Calculated properties

When RuTaZr [Cmcm] is calculated with r2SCAN, the unscreened plasma energy of free electrons is 4.58 eV, the least unscreened plasma energy over polarisations is 3.27 eV, the lowest plasmon is 15.31 eV, the sunlight absorbed by an opaque piece is 41 %, the daylight through a 10 nm film is 13 % and the width of hyperbolic range is 0.00 eV.
When Al₃Pd₂Rh [P4/mmm] is calculated with r2SCAN, the unscreened plasma energy of free electrons is 6.26 eV, the lowest plasmon is 18.98 eV, the plasmonic quality −ε1/ε2 at 633 nm is 1.1, the sunlight absorbed by an opaque piece is 34 %, the daylight through a 10 nm film is 55 % and the width of hyperbolic range is 0.00 eV.